First-principles data

Compound, Case, Method, Remark, Result
amorphous Al2O3 surface with an OH density of 7.2 nm⁻², "reaction OH* + tBuCOOH → O2CtBu* + H2O (tBuCOOH = pivalic acid), lateral cell area: 1.11 nm²", rev-vdW-DF2//r2SCAN+rVV10, r2SCAN+rVV10 missed its lab check on barriers; one patch of a glass that a learned potential made; the slab has a lower form, apparent barrier (transition state vs. separated reactants) -1.03 eV
amorphous HfO2 surface with an OH density of 6.7 nm⁻², "reaction [C6H5N]H* + Hf(NEtMe)4 → [C6H5N]Hf(NEtMe)3* + HNEtMe (Hf(NEtMe)4 = tetrakis(ethylmethylamido)hafnium) at a full inhibitor layer of aniline (bound by aniline + OH* → C6H6N* + H2O; 4.2 per nm²), less one molecule per cell,, lateral cell area: 1.19 nm²", HSE06-D3(BJ)//r2SCAN+rVV10, not checked against measurements; one patch of a glass that a learned potential made, "apparent barrier (transition state vs. separated reactants) 0.12 eV; ΔE_rxn (separated reactants → adsorbed products) 0.00 eV; ΔE, separated reactants → separated products 0.11 eV"
bare W(110), "reaction Mo(CO)6 → Mo(CO)5* + CO* at a full inhibitor layer of aniline (bound by aniline → C6H6N* + ½ H2; 2.0 per nm²), less one molecule per cell,, 1.48 nm² cell", rev-vdW-DF2//r2SCAN+rVV10, "not checked against measurements; from a constrained structure, not a true saddle; other bonds change too", "apparent barrier (transition state vs. separated reactants) -5.23 eV; shift of the transition-state energy by the inhibitor, inhibited less uninhibited surface, each at its best site -0.39 eV"
TiN(100) (clean surface), "reaction [C2H6N]* + Ru(EtCp)2 → EtCp* + [C2H6N]Ru(EtCp) (Ru(EtCp)2 = bis(ethylcyclopentadienyl)ruthenium) at a full inhibitor layer of bis(dimethylamino)dimethylsilane (bound by SiMe2(NMe2)2 → SiC4H12N* + C2H6N*; 1.1 per nm²), less one molecule per cell,, lateral cell area: 1.78 nm²", rev-vdW-DF2//r2SCAN+rVV10, "not checked against measurements; from a constrained structure, not a true saddle", apparent barrier (transition state vs. separated reactants) 1.83 eV; activation energy from the adsorbed state 2.77 eV